r²SCAN+rVV10 shifted to the HSE06 gap run on C₁₄H₁₆MnN₂O₆ (P2₁/c, No. 14) finished: refractive index at long wavelengths = 1.68, electronic permittivity = 2.83, refractive index at 589 nm = 1.71, birefringence at long wavelengths = 0.165, birefringence at 589 nm = 0.182, Abbe number = 34
r²SCAN run on KVO₂(SO₄)·3H₂O (P2₁, No. 4) finished: bulk over shear modulus = 1.74, longitudinal sound speed = 5.04 km/s, transverse sound speed = 2.87 km/s, mean sound speed = 3.19 km/s, Debye temperature = 435 K, minimum lattice thermal conductivity = 1.3 W/(m K)